{"formula": "5-coordinated surface site of GaF3 (01-12)", "case": "ligand transfer F* + AlCl3 → Cl* + AlFCl2, which hands Cl to a top Ga atom (originally bonded to 5 F), 2.01 nm² cell", "xc": "r²SCAN+rVV10", "remark": "the ligand ends on another atom", "Cl-Ga distance in the product between the atoms that were meant to bond [Å]": 3.88}